Q: What does HSE06 hybrid DFT give for a (10-10) film of BaSr2Au6 (approximately 7 Å in thickness, {11-20}-oriented in the parent hexagonal frame, silver in place of the outermost gold)?
A: The calculated E_gap is 0.0 eV.

Q: What does r2SCAN+D3(BJ) give for Si2CGe (Fmm2)?
A: The D(E) averaged from about 0.2 eV below to about 0.2 eV above E_F is 0.036 states/eV per atom.

Q: What does r2SCAN meta-GGA give for Ir3RhSi4 (Pm)?
A: The D(E) averaged from about 0.4 eV below to about 0.4 eV above E_F is 0.343 states/eV per atom.

Task: estimate the DFT-LDA result for a (11-20) slab of CaNbB4 (P6/mmm) (4.6 Å thick layer) (remark: doubtful: it includes the strain energy of another functional's geometry).
Answer: γ_surf 3.1 J m⁻²

Task: estimate the SOGGA result for a (010) slab of Ca3Al2Ge4 (C2/m) (8.2 Å thick layer) (remark: doubtful).
Answer: E_vac − E_F 3.5 eV

Q: What does BLYP+D3 give for ordered Mg0.5Hg0.5Se0.25Te0.75 (Pm)?
A: The electron band mass is 0.09 m₀.

Q: What does DD-r2SCANH give for a neutral Sn self-interstitial in PbTi2SnO6 (Amm2) (simulation box of 30 atoms) (remark: doubtful)?
A: The calculated largest energy gap near the Fermi level is 1.079 eV.

Task: estimate the BEEF-vdW result for the neutral Mn vacancy (12-fold site) in LaMn12 (I4/mmm) (simulation box of 26 atoms) (remark: doubtful).
Answer: D(E) averaged from about 0.4 eV below to about 0.4 eV above E_F 1.330 states/eV per atom, degree of spin polarisation around E_F -3.15 %, cell spin magnetic moment 5.527 μB and largest atomic spin magnetic moment 1.805 μB